DFT results

Q: What does r2SCAN give for Na2Nb4O11 (space group #9)?
A: The per-atom electron population of the occupied Nb(4d) states is 2.5, the occupied Nb 4d band center relative to the valence band maximum is -3.57 eV, the per-atom electron population of the occupied O(2p) states is 4.9 and the occupied O 2p band center relative to the valence band maximum is -2.15 eV.